Computed values

When an O atom (neighbours Ga at 1.77 Å (which has 4 O), Ga at 1.80 Å (4 O); 2.2 Å from the defect) at an O vacancy (charge +2; the missing O was bonded to 1 In and 2 Ga; nearest metals Ga at 2.0 Å, In at 2.4 Å, Ga at 2.5 Å, Ga at 3.4 Å and Ga at 3.7 Å) in a-InGaO (In:Ga = 1:5) is calculated with LAK ΔSCF on r²SCAN geometries (remark: not checked against measurements; a learned potential made the glass; the structure isn't a minimum in HSE06; includes a lasting rearrangement of the glass; without the cell's charged background, about 0.2 eV higher per unit of positive charge), the core-level O 1s binding-energy shift (relative to its element's mean in the defect-free film) is -0.62 eV.
We ran RPBE//rev-vdW-DF2 on cyclo[C(CHC)CHCHCHCH] adsorbed on Ru(0001) precovered with 2.0 CN per nm² (1.02 nm² cell) (remark: the same calculation in rev-vdW-DF2 missed its lab check on clean surfaces) and found that its formation energy (against CH4(g) and H2(g)) is 8.26 eV and its change in adsorption energy from the clean surface (positive if weaker) is 0.03 eV.
We ran HSE06 (relaxed in HSE06) on an interstitial O2 molecule in amorphous Ga-Zn oxide (Ga:Zn = 1:2) (at a site beside a void where it rests at charge 0 as a triplet O2 molecule, with O bonded to no metal, and O bonded to Zn at 2.48 Å, Fermi level at the conduction band minimum, against O2 gas) (remark: a learned potential made the glass; not checked against measurements, and a related check on crystals missed; without dispersion; one site in one model) and found that its formation energy (charge -1) is -0.43 eV.
When Li2AgAl (F-43m, #216) is calculated with RPBE (remark: not checked against measurements), the product ρλ of resistivity and mean free path (constant mean free path) is 9.21 ×10⁻¹⁶ Ω m².
When the gas-phase abstraction Ir(MeCp)(cod) + CH3 → Ir(cyclo[C(CH2)CHCHCHCH])(cod) + CH4 (cod: 1,5-cyclooctadiene) is calculated with transition-state theory with Eckart tunneling on PW6B95-D3(BJ)//ωB97X-D3(BJ) (remark: not checked against measurements), the log10 of the rate constant in cm³ molecule⁻¹ s⁻¹ (100 °C, high-pressure limit) is -17.5, the log10 of the rate constant in cm³ molecule⁻¹ s⁻¹ (200 °C, high-pressure limit) is -16.9, the log10 of the rate constant in cm³ molecule⁻¹ s⁻¹ (300 °C, high-pressure limit) is -16.4 and the log10 of the rate constant in cm³ molecule⁻¹ s⁻¹ (400 °C, high-pressure limit) is -16.0.
We ran HSE06 on r²SCAN geometries on an O atom (bonded to 2 Ga and 1 Zn at 1.83 to 1.95 Å) in a-In–Ga–Zn–O with cation ratio In:Ga:Zn = 1:3:2 (defect-free, quenched sample 2) (remark: such values missed their lab check; a learned potential made the glass) and found that its quadrupole coupling C_Q of ¹⁷O is 5.21 MHz.
We ran B2GP-PLYP-D3(BJ)//ωB97X-D3(BJ) on the Re–H bond in gas-phase ReH (remark: not checked against measurements) and found that its bond dissociation energy at 0 K is 2.03 eV.
We ran LAK on r²SCAN geometries on an In atom (bonded to 5 O; to 6 O without the defect; 2.59 Å from the defect) at interstitial H (charge +1; as a hydroxyl; nearest metals Ga at 2.4 Å, Zn at 2.6 Å, In at 2.6 Å, Ga at 3.1 Å and Ga at 3.5 Å) in a-In–Ga–Zn–O with cation ratio In:Ga:Zn = 1:1:4 (remark: such values missed their lab check, which had only other elements; a learned potential made the glass) and found that its quadrupole coupling C_Q of ¹¹⁵In is -234 MHz.
When c-Si (Fd-3m) containing 1.5×10²¹ Ga atoms per cm³ on lattice sites (3.12 at.%) (periodic array of neutral dopants, at the undoped r2SCAN lattice, no spin-orbit coupling) is calculated with TASK on r²SCAN geometries (remark: the same calculation in HSE06 missed its lab check), the optical effective mass (undoped host with as many holes in rigid bands) is 0.362 m_e and the unscreened plasma energy (undoped host with as many holes in rigid bands) is 2.43 eV.
When In_6 on α-cristobalite SiO2(101) with 4.9 F/nm² (lowest form found, unreacted with the surface) is calculated with DFT (PBEsol) (remark: the same calculation in r2SCAN+rVV10 missed its lab check; rests on an intact structure that is metastable against reacting with the surface; the program warned about an electronic state), the energy to split into adsorbed clusters of 3 and 3 atoms is 3.47 eV.
We ran LAK + Boltzmann transport with a constant relaxation time on FeAl6 (Cmcm, #63) (r2SCAN structure, axes b < a < c) (remark: the same calculation in r2SCAN missed its lab check on Hall coefficients for a constant mean free path; a component's sign depends on the scattering that is assumed; so anisotropic that a polycrystal's value can lie far from the mean) and found that its ordinary weak-field Hall coefficient at 295 K (negative if electron-like) (field along a) is 0.038 ×10⁻¹⁰ m³/C, its ordinary weak-field Hall coefficient at 295 K (negative if electron-like) (field along b) is 4.61 ×10⁻¹⁰ m³/C, its ordinary weak-field Hall coefficient at 295 K (negative if electron-like) (field along c) is 23.6 ×10⁻¹⁰ m³/C and its ordinary weak-field Hall coefficient at 295 K (negative if electron-like) (averaged over directions) is 9.43 ×10⁻¹⁰ m³/C.
We ran DFT (PBEsol) on titanium-doped Hf0.5Zr0.5O2 in the polar Pca2_1 phase, Ti on 25% of cation sites (stress-free, one quasi-random Hf12Zr12Ti8O64 cell) (remark: not checked against measurements) and found that its theoretical band gap (counting any defect levels) is 2.7 eV.
We ran r²SCAN+rVV10 on an Zr atom at an interstitial site inside a suspended 1T-ZrSe2 monolayer (remark: a shallow level, mostly set by the cell's size; depends on the cell's size; such values missed their lab check) and found that its transition level above valence band (+2/+1) is 0.45 eV, its transition level below conduction band (+2/+1) is 0.39 eV and its transition level relative to the vacuum level (+2/+1) is -5.54 eV.
We ran ωB97M-V without VV10//ωB97X-D3(BJ) on gaseous Ni(EtCp)2 (name: bis(ethylcyclopentadienyl)nickel) and found that its dipole moment is 0.47 D.
We ran transition-state theory with Eckart tunneling on CCSD(T)//ωB97X-D3(BJ) on the gas-phase addition pathway from CrO2Cl2 + H2 to Cr(OH)2Cl2 (remark: not checked against measurements; a large T1 diagnostic; needs a change of spin, so may be far slower; may be far slower at low pressure; a path in another spin may be far faster; its basis overbinds saddles with such heavy atoms, so the barrier is probably too low) and found that its log10 of the rate constant in cm³ molecule⁻¹ s⁻¹ (100 °C, singlet path, high-pressure limit) is -24.9, its log10 of the rate constant in cm³ molecule⁻¹ s⁻¹ (200 °C, singlet path, high-pressure limit) is -22.6, its log10 of the rate constant in cm³ molecule⁻¹ s⁻¹ (300 °C, singlet path, high-pressure limit) is -20.9 and its log10 of the rate constant in cm³ molecule⁻¹ s⁻¹ (400 °C, singlet path, high-pressure limit) is -19.7.
We ran rev-vdW-DF2 on 1T-SnS2 (monolayer, free-standing), defect: V_Sn (remark: the same atoms are lower as another defect; depends on the cell's size; not checked against measurements) and found that its formation energy when neutral (from α-Sn) is 3.87 eV, its formation energy when neutral (Sn-rich) is 3.87 eV and its formation energy when neutral (S-rich) is 2.76 eV.
We ran B2GP-PLYP-D3(BJ)//ωB97X-D3(BJ) on gaseous Nb(NMe2)3 (name: tris(dimethylamido)niobium) (remark: not checked against measurements; a ground state's spin is unsure) and found that its adiabatic electron affinity is 0.13 eV and its anion vertical detachment energy is 0.95 eV.
When H(i)–N(O) in α-Al2O3 (R-3c, #167) (charge +1, spin 1/2, about C1 symmetry, nucleus: Al with 5 O at 1.78 to 1.99 Å and 1 N at 2.22 Å, 2.22 Å from the atom with the most spin) is calculated with r²SCAN on HSE06 geometries (remark: the isotropic part lacks core polarization), the isotropic ²⁷Al hyperfine coupling a is -15.7 MHz and the axial ²⁷Al hyperfine coupling b (A∥ = a + 2b) is 2.23 MHz.
When the reaction Si-CH3 + NH3 → Si-NH2 + CH4 of one molecule with one Si-CH3 bond in organosilicate glass (SiCOH) with one methyl group to each Si (modelled as Si22C22O33H66) (at one 1.84 Å bond picked as typical, with the attacked Si bonded to 3 O and 1 C, and the leaving C to 3 H and 1 Si at angles of 109°, 111° and 113° to the bond) is calculated with rev-vdW-DF2 on r²SCAN+rVV10 geometries (remark: not checked against measurements; the glass is a bond-switching model; other bonds change too), the energy of the molecule beside the bond before it reacts (relative to the free gas and the empty glass) is 0.45 eV.
When the Au(i) defect in ZnO is calculated with DD-RSH-CAM, the distance from the Au atom to its nearest neighbour, O (charge +3) is 1.98 Å, the distance from the Au atom to its nearest neighbour, O (charge +2) is 1.95 Å and the distance from the Au atom to its nearest neighbour, O (charge +1) is 1.97 Å.
We ran HSE06 ΔSCF on r²SCAN+rVV10 geometries on an O atom (bonded to 2 Si of the surface) of reacted RuO4 (split into O2Ru (on Si) and 2 × O (on Si)) on H-covered Si(100)-p(2×1) with all dimers doubly occupied (one H per dimer Si) (coverage 0.85 per nm²) (remark: its lab check passed, but had no case like this; other products may be lower) and found that its core-level O 1s binding energy (from the vacuum level of the adsorbate-free surface, calibrated to one measured line) is 535.74 eV.
We ran r2SCAN meta-GGA on C (Fd-3m, #227) (under a constant hydrostatic pressure of 4 GPa, in tension along [100], other stresses relaxed, stress and strain counted from the hydrostatic state) (remark: past the first instability in r2SCAN) and found that its transverse strain (along [010], at 32.5% tensile strain) is 1.6 %, its transverse strain (along [010], at 35% tensile strain) is 2.1 %, its transverse strain (along [010], at 37.5% tensile strain) is 2.5 %, its transverse strain (along [010], at 40% tensile strain) is 3.1 % and its transverse strain (along [010], at 42.5% tensile strain) is 3.4 %.
We ran HSE06 hybrid DFT on a Si vacancy defect near the (110) Si/SiO2 interface (8.6 Å into the Si from interface 1, at a site bonded to 4 Si) (remark: one site in one model; one charge is only metastable; this method missed its lab check) and found that its transition level above valence band of Si (+2/+1) is -0.14 eV, its transition level below conduction band of Si (+2/+1) is 1.27 eV, its transition level above valence band of amorphous SiO2 (+2/+1) is 3.41 eV and its transition level below conduction band of amorphous SiO2 (+2/+1) is 4.06 eV.
When a full inhibitor layer of butanal (bound by butanal + H* → C4H9O*) on hydroxylated monoclinic ZrO2(-111) facet bearing 4.5 bridging OH groups per square nanometer (1.33 nm² cell, 3.0 molecules per nm²) is calculated with r²SCAN+rVV10, the highest occupied level of the slab (relative to vacuum) is -5.80 eV and the lowest unoccupied level of the slab (relative to vacuum) is -1.50 eV.
When vacancy-compensated Zn-substituted B1-Al0.67Sc0.33N (dopant cation fraction 6.25%, 2.08% of N sites empty) (stress-free, one quasi-random Al29Sc16Zn3N47 cell) is calculated with HSE06 on r²SCAN+rVV10 geometries (remark: not checked against measurements), the highest filled level relative to the wurtzite phase's (aligned at the anions) is 0.90 eV and the lowest empty level relative to the wurtzite phase's (aligned at the anions) is 0.24 eV.
When one CH4 molecule in hydrogenated amorphous silicon nitride (a-SiN:H, 20 at.% H, Si44N62H26 supercell) (at one cell's lowest site, centred 3.08 Å from the nearest atom of the undisturbed glass, closest contact H to H 2.53 Å) is calculated with r²SCAN+rVV10 (remark: not checked against measurements; the glass is a bond-switching model), the solution energy (from the free gas, negative if bound) is -0.40 eV and the zero-point correction to the solution energy is 0.03 eV.
When the gas-phase dissociative ionization e⁻ + SiH2Et → SiH2⁺ + C2H5 + 2 e⁻ is calculated with CCSD(T)//ωB97X-D3(BJ) (remark: not checked against measurements), the thermochemical threshold energy at 0 K is 11.67 eV.
When a (100) superlattice of rutile TiO2 and ZrO2 (3 and 1 cation planes in turn, stress-free, space group P2) is calculated with r²SCAN+rVV10 (remark: not checked against measurements), the mean bond length of Ti is 1.955 Å, the shortest bond of Ti is 1.874 Å, the effective coordination number of Ti is 5.7, the largest displacement of Ti from its ideal site is 0.16 Å, the mean bond length of Zr is 2.074 Å and the shortest bond of Zr is 2.054 Å.
We ran r2SCAN meta-GGA on oxygen vacancy near the Al2O3/Si(001) interface (5.4 Å into the amorphous Al2O3 from interface 1, the upper (001) face of Si against Al2O3, at a site bonded to 4 Al) (remark: one site in one model; one charge is only metastable; the same calculation in HSE06 missed its lab check) and found that its transition level above valence band of Si (+1/0) is 1.01 eV.
We ran r2SCAN meta-GGA on a 180° wall with an (110) wall plane in the polar o-phase (Pca2_1) of Hf0.5Zr0.5O2 (with the tetragonal pattern reversed and the polar layers in register, cations ordered in planes that alternate along c) (remark: not checked against measurements) and found that its wall energy is 178.1 mJ/m², its barrier for the whole wall to move one step (with oxygen staying in its cation tetrahedron) is 584.5 mJ/m² and its change in polarization across the wall (with oxygen staying in its cation tetrahedron) is 103.7 μC/cm².
When an In atom (with a share of the trapped electrons; neighbours O at 2.07, 2.19 and 2.23 Å; nearest metal In at 2.93 Å; 2.23 Å from the defect) at an O vacancy holding one H (charge -1; as H on metal; the missing O was bonded to 3 In and 1 Ga; nearest metals Ga at 2.0 Å, In at 2.2 Å, In at 2.3 Å, In at 2.7 Å and In at 3.0 Å) in low-density amorphous InGaZnO4 (5.53 g/cm³) is calculated with r2SCAN meta-GGA (remark: not checked against measurements; a learned potential made the glass; metals trap two of the electrons, and in HSE06 such forms are almost never as stable as charge +1; without the cell's charged background, about 0.2 eV higher per unit of positive charge; with the core hole its sign may differ), the initial-state In 1s binding-energy shift (relative to its element's mean in the defect-free film) is 0.50 eV and the initial-state In 1s binding-energy shift (relative to the same atom without the defect) is 0.35 eV.
When the reaction O-H* + Ti(NMe2)4 → O-Ti(NMe2)3* + HNMe2 (Ti(NMe2)4 = tetrakis(dimethylamido)titanium) on amorphous HfO2 with 6.7 OH per nm² (1.19 nm² cell, gas at 10 Pa) is calculated with transition-state theory on r²SCAN+rVV10 (remark: this method missed its lab check on sticking probabilities; one patch of a glass that a learned potential made; other bonds change too), the log10 of the reverse rate constant in s⁻¹ (250 °C) is 6.9 and the log10 of the reaction probability per collision (250 °C) is 0.0.